Computed values

## W(CH3)6(g) + 3/4 (CH3)3CNH2(g) -> W(s) + 3 CH3CH2CH3(g) + 3/4 NH3(g)
rev-vdW-DF2 results
remark: this method missed its lab check, putting depositions too far uphill
electronic energy of reaction: -5.19 eV
Gibbs free energy of reaction at 200 °C and 1 bar partial pressure of each gas: -6.30 eV
Gibbs free energy of reaction at 300 °C and 1 bar partial pressure of each gas: -6.56 eV
Gibbs free energy of reaction at 400 °C and 1 bar partial pressure of each gas: -6.81 eV

## reaction 1/4 [Al(N(CH3)2)3]2(g) + Cu(P(CH3)3)Cp(g) → Cu(s) + 1/2 Al(N(CH3)2)2Cp(g) + 1/2 CpH(g) + P(CH3)3(g) + 1/2 CH3NCH2(g)
RPBE//rev-vdW-DF2 results
remark: this method missed its lab check, putting depositions too far uphill
electronic energy of reaction: 0.51 eV
Gibbs free energy of reaction at 200 °C and 1 bar partial pressure of each gas: -0.53 eV
Gibbs free energy of reaction at 300 °C and 1 bar partial pressure of each gas: -0.72 eV
Gibbs free energy of reaction at 400 °C and 1 bar partial pressure of each gas: -0.91 eV

## the reaction Ni(CO)4(g) + 4 O3(g) → Ni(s) + 4 CO2(g) + 4 O2(g)
optB88-vdW//rev-vdW-DF2 results
remark: this method missed its lab check, putting depositions too far uphill
electronic energy of reaction: -15.28 eV
Gibbs free energy of reaction at 200 °C and 1 bar partial pressure of each gas: -16.78 eV
Gibbs free energy of reaction at 300 °C and 1 bar partial pressure of each gas: -17.13 eV
Gibbs free energy of reaction at 400 °C and 1 bar partial pressure of each gas: -17.45 eV